Calculated properties

- amorphous Al2O3 with 7.2 OH/nm², reaction O-[C4H12NSi]* + Mo(NtBu)2(NMe2)2 → O-Mo(NtBu)2(NMe2)* + [C4H12NSi]NMe2 (Mo(NtBu)2(NMe2)2 = bis(tert-butylimido)bis(dimethylamido)molybdenum) at a full inhibitor layer of bis(dimethylamino)dimethylsilane (bound by SiMe2(NMe2)2 + H* → SiC4H12N* + C2H7N; 1.8 per nm²), 1.11 nm² surface unit cell: ωB97M-V//r2SCAN+rVV10 (remark: not checked against measurements; one patch of a glass that a learned potential made; the slab has a lower form) ΔE, separated reactants → adsorbed products 2.40 eV
- the aqueous equilibrium [Mn(OH)(H2O)5]⁺ ⇌ [Mn(OH)2(H2O)4] + H⁺: PBE0-D3(BJ)/SMD//B3LYP-D4 with 12 explicit outer waters (remark: the same calculation in ωB97M-V/SMD missed its lab check; the method's mean absolute error on like measurements is 2.2 log units) −log K_a at 25 °C 9.8
- thermal ALD of Ru on Ru(0001) from Ru(CO)5, then CH3CH(CH3)OH, doses: 10 Pa for 2 s then 100 Pa for 10 s, with 5 s purges: a mean-field microkinetic model on RPBE//rev-vdW-DF2 (worse than guessing on published processes) (remark: this model missed its lab check; the model has no sink for the precursor's carbon, so any that stays limits growth; unlimited, CVD-like growth from an endless supply of gas, with solid C favoured) net growth per cycle (GPC) of Ru at 200 °C 130000 atoms/nm²
- amorphous SiO2 with 4.1 OH groups/nm², In atom (bonded to 3 C, and to O of the surface) of intact adsorbed InMe3, surface concentration Γ = 0.69 nm⁻²: PBEsol ΔSCF on r2SCAN+rVV10 geometries (remark: not checked against measurements; one small patch, and a learned potential made the glass; the surface is metastable, as it has a lower form) BE(In 3d5/2) − BE(In 3d5/2, In bonded to 3 C in gaseous InMe3) -0.86 eV
- the gas-phase reaction Te(NHMe)2 → Te(NHMe) + NHMe: CCSD(T)//PBE0-D3(BJ) (remark: not checked against measurements) ΔH_diss(298 K) of the bond 207.3 kJ/mol
- reaction NH* + O* → OH* + N* on Si-terminated MnP-type RhSi(011) (axes b < a < c): rev-vdW-DF2 TS N···H distance (bond cleavage) 1.24 Å, d_TS(H-O), forming bond 1.30 Å, TS imaginary mode frequency with a frozen slab (absolute value) 1138 cm^-1, net QTAIM charge on the adsorbate in the transition state -2.34 e, zero-point vibrational energy correction to the forward reaction barrier -0.11 eV
- an O vacancy holding one H in amorphous In-Zn oxide (In:Zn = 5:1), mean over sites, Fermi level at the conduction band minimum, against ½O2 and ½H2: r2SCAN (remark: a learned potential made the glass; not checked against measurements) energy required to form the defect in charge state +1 2.46 eV
- electron-impact fragmentation of ZrF(OH)2 gas into the positive ion ZrF(OH)⁺ and the negative ion OH⁻: r2SCAN-D4//ωB97X-D3(BJ) (remark: not checked against measurements) thermodynamic energy threshold E_thr at 0 K 10.64 eV
- am-InGaZnO4, Zn atom (bonded to 4 O; 3.99 Å from the defect) at an O vacancy (charge 0; the missing O was bonded to 1 In, 1 Ga and 2 Zn; nearest metals Ga at 1.5 Å, Zn at 1.7 Å, In at 2.3 Å, Zn at 2.6 Å and Zn at 3.3 Å): LAK on r2SCAN geometries (remark: such values missed their lab check; a learned potential made the glass) ⁶⁷Zn quadrupolar coupling constant C_Q 18.0 MHz
- Cr-doped m-ZrO2 (P21/c), 6.25 cat% Cr, with 1.56% compensating O vacancies, fully relaxed, single Zr30Cr2O63 SQS: r2SCAN+rVV10 (remark: not checked against measurements) computed band gap E_g (counting any defect levels) 2.21 eV
- cyclo[CCCH2CHCHCHCHCH] adsorbed on Cu(111): rev-vdW-DF2 (remark: this method missed its lab check) formation energy w.r.t. CH4(g) + H2(g) 10.19 eV
- pristine NiSi(010) in the Pnma setting, where b is the smallest lattice parameter, inhibitor layer of aniline (bound by aniline → C6H6N* + H*), 1.13 nm² surface unit cell: rev-vdW-DF2//r2SCAN+rVV10 (remark: r2SCAN+rVV10 missed its lab check on layers' densities and losses; the slab has a lower form) saturation density of molecules, until sites are exhausted or further molecules bind over 1.0 eV more weakly than the first 3.5 molecules per nm²
- H at a subsurface interstitial site of Rh(111), H coverage 14.2 atoms/nm² (8 per cell), most weakly bound atom at its most stable site 2.15–4.3 Å below the surface, the rest staying adsorbed: BEEF-vdW on rescaled rev-vdW-DF2 geometries (remark: the same calculation in rev-vdW-DF2 missed its lab check on pure metals) relative energy (on-surface hydrogen taken as zero) 0.68 eV
- amorphous mixed oxide of indium, gallium and zinc in the atomic proportions 1:1:2, O atom (bonded to 1 In and 2 Zn; 3.98 Å from the defect) at interstitial H (charge -1; as a hydroxyl; nearest metals Ga at 2.5 Å, In at 2.7 Å, Ga at 2.8 Å, In at 3.0 Å and Zn at 3.1 Å): r2SCAN (remark: not checked against measurements; a learned potential made the glass; the structure isn't a minimum in HSE06; metals trap two of the electrons, and in HSE06 such forms are almost never as stable as charge +1; includes a lasting rearrangement of the glass; without the cell's charged background, about 0.2 eV higher per unit of positive charge; with the core hole its sign may differ) initial-state ΔBE(O 1s) vs. the O mean in the defect-free film -0.36 eV, O 1s binding energy shift in the initial-state approximation, relative to the same atom without the defect -0.25 eV
- the gas-phase dissociative ionization e⁻ + In(OH)3 → In(OH)2 + OH⁺ + 2 e⁻: PBE0-D3(BJ)//ωB97X-D3(BJ) (remark: not checked against measurements) thermodynamic energy threshold E_thr at 0 K 16.30 eV
- perovskite phase of CaHfO3, (001) epitaxial film at a biaxial misfit strain of -2%, P21/m phase: r2SCAN+rVV10 (remark: not checked against measurements) Hf effective coordination number 6, maximum atomic displacement of Hf relative to its ideal position 0.00 Å, maximum atomic displacement of O relative to its ideal position 0.66 Å
- substrate-free ZrO2 film 8 cation layers thick, cut parallel to the (110) plane of the monoclinic P21/c crystal, surface loading of 2 H2O for every 39 Å² of each face: r2SCAN+rVV10 (remark: not checked against measurements) ECoN in cation layer 1 from the surface (mean of both sides) 6.4, ECoN in cation layer 2 from the surface (mean of both sides) 6.8, ECoN in cation layer 3 from the surface (mean of both sides) 6.7, ECoN in cation layer 4 from the surface (mean of both sides) 6.7
- gaseous HCOF⁻, doublet, anion of: formyl fluoride: ωB97X-D3(BJ) (remark: the ion is at best metastable) ZPE 0.474 eV
- free-standing (110) slab of tetragonal (P42/nmc) HfO2 with 4 cation layers, both surfaces with 2 × (2 F in place of one O) per 26 Å² cell each, indexed to a 3.6 Å × 3.6 Å × 5.2 Å cell: r2SCAN on r2SCAN+rVV10 geometries (remark: not checked against measurements; the film left that phase as it relaxed, and what it became depends on the search) surface excess energy per unit area, averaged over the top and bottom surfaces and referenced to the crystal and free HF and H2O at 0 K -1.787 J/m², E_form referenced to monoclinic P21/c bulk and free molecular HF and H2O at 0 K -577.5 meV per cation, magnitude of the vacuum potential step across the slab 0.00 eV
- missing O atom with N added, near the boundary of amorphous SiO2 on amorphous InGaZnO4, within non-crystalline InGaZnO4, 2.2 Å from interface no. 1: TASK (remark: one site in one model; a metastable level in HSE06; the glass itself may hold the carrier; a nearby site is lower; a lower state of another sort isn't counted; includes a wider rearrangement of the stack; an unsure charge correction; the same calculation in HSE06 missed its lab check) E_t − E_v (+4/+3), a-InGaZnO4 0.08 eV
- Si(110):H, one H on each top Si atom, after substituting F for 4.8 H per nm², reaction H(surface) + HF(g) → F(surface) + H2(g), surface unit cell of 1.25 nm²: r2SCAN+rVV10 (remark: this method missed its lab check on metals) coverage-averaged reaction energy, 0 → this coverage -1.01 eV, incremental reaction energy, averaged from 2.4 per nm² up to this coverage -1.00 eV
- Mo3Si (trimolybdenum silicide) in Pm-3n, hydrogen trapped by the silicon vacancy, H coordinated by 3 Mo, vacancy formation energy included, H referenced to H2 gas and removed Si to elemental Si: PBEsol on rescaled r2SCAN geometries (remark: not checked against measurements) solution energy E_sol excluding zero-point energy 3.39 eV, solution energy including r2SCAN zero-point energy 3.43 eV
- gas-phase ion-pair formation e⁻ + Co(C2Me2)(CO)(NO) → Co(C2Me2)(NO)⁻ + CO⁺ + e⁻, C2Me2: 2-butyne: ωB97M-V//ωB97X-D3(BJ) (remark: not checked against measurements; spin-contaminated) thermodynamic energy threshold E_thr at 0 K 14.34 eV
- tetragonal polymorph of HfO2 (P42/nmc) with cerium replacing 12.5% of the host cations, epitaxially strained to the (111) plane of the polar phase at 0% biaxial strain, in its own lowest-energy orientation, single Hf28Ce4O64 SQS: r2SCAN (remark: the same calculation in r2SCAN+rVV10 missed its lab check; the tetragonal cell is distorted, and is tetragonal only on average) ⟨ε^S⟩, static relative permittivity 27.7, static permittivity normal to the film at fixed strain, with its fourfold axis at about 55° to the film's normal 27.6, smallest principal component of the clamped static dielectric tensor 24.4, intermediate principal low-frequency dielectric constant at constant strain, ionic plus electronic 27.0, largest principal low-frequency dielectric constant, clamped (fixed strain) 31.6
- gas-phase reaction SnH3(tBu) → SnH3 + tBu: r2SCAN-D4//PBE0-D3(BJ) ΔH_diss(298 K) of the bond 213.0 kJ/mol
- gaseous CuHF⁺, singlet, rearranged, cation of: fluorohydridocopper: ωB97X-D3(BJ) Cu–H distance 2.827 Å, Cu–F distance 2.062 Å, F-Cu-H bond angle 13 °
- clean Ge(100)-p(2×2) with buckled dimers, recoil ejection of Ge from the surface, kick 25° from the outward normal at a random open azimuth to the Ge atom, which has 3 Ge-Ge bonds to the surface and is outermost, 1.28 nm² cell at 0 K: r2SCAN molecular dynamics (remark: this method missed its lab check on differences between elements' cohesive energies; from the kinematics of one elastic head-on hit from behind, so not a sputtering threshold) minimum He ion energy needed to transfer the threshold recoil energy 30.2 eV, minimum Ne ion energy needed to transfer the threshold recoil energy 8.80 eV, minimum Ar ion energy needed to transfer the threshold recoil energy 6.54 eV, minimum Kr ion energy needed to transfer the threshold recoil energy 6.02 eV, minimum Xe ion energy needed to transfer the threshold recoil energy 6.53 eV, min. e-beam energy for threshold recoil 170 keV
- a free-standing (011) film of 8 cation layers cut from monoclinic (P21/c) Hf0.5Zr0.5O2, Hf and Zr in alternate planes, with 3 × (O replaced by 2 F) on each face per 38 Å² cell: r2SCAN+rVV10 (remark: not checked against measurements) effective CN in cation plane 1, counted from the surface of higher vacuum energy 5.9, effective CN in cation plane 2, counted from the surface of higher vacuum energy 6.8, effective CN in cation plane 3, counted from the surface of higher vacuum energy 6.7, effective CN in cation plane 4, counted from the surface of higher vacuum energy 6.8, effective CN in cation plane 5, counted from the surface of higher vacuum energy 6.8, effective CN in cation plane 6, counted from the surface of higher vacuum energy 6.6
- (111)-oriented SrTiO3/LaAlO3 perovskite superlattice, alternating 1 and 1 cation layers, zero stress, space group I-4, pseudocubic axes with a ≤ b ≤ c: LDA (remark: the same calculation in r2SCAN+rVV10 missed its lab check; omits the quantum motion that keeps real SrTiO3 non-polar) a-axis soft-mode frequency 38 cm^-1, frequency of the b-polarised soft phonon 38 cm^-1, wavenumber of the soft transverse optical phonon polarised along c 150 cm^-1, soft-mode dielectric strength normalised to the sum over all polar phonons (E ∥ a) 0.31, soft-mode fraction of the ionic dielectric constant along b 0.31, soft-mode fraction of the ionic dielectric constant along c 0.17
- aqueous conversion of [La(NH3)(H2O)7]³⁺ (square antiprismatic, singlet) to [La(NH3)(H2O)8]³⁺ (tricapped trigonal prismatic, singlet), liquid water as the balancing species: LC-ωPBE-D3(BJ)/SMD//B3LYP-D4 with no outer waters (remark: not checked against measurements) standard free energy change ΔG° at 25 °C 9.1 kJ/mol
- amorphous In-Zn oxide (In:Zn = 1:3), O atom (bonded to 1 In and 3 Zn; 3.12 Å from the defect) at an O vacancy holding one H (charge +1; as H on metal; the missing O was bonded to 1 In and 3 Zn; nearest metals Zn at 1.9 Å, Zn at 1.9 Å, Zn at 2.5 Å, In at 2.7 Å and In at 3.3 Å): LAK on r2SCAN geometries (remark: such values missed their lab check; a learned potential made the glass; the structure isn't a minimum in HSE06) ¹⁷O quadrupole coupling constant (C_Q) 1.74 MHz
- O-vacancy defect with H and F added, near the a-Al2O3/a-InGaZn4O7 heterointerface, within non-crystalline Al2O3, 0.2 Å from interface no. 1: HSE06 (remark: one site in one model; shallow levels aren't counted) stable charge state q for any E_F in the a-InGaZn4O7 gap 2 e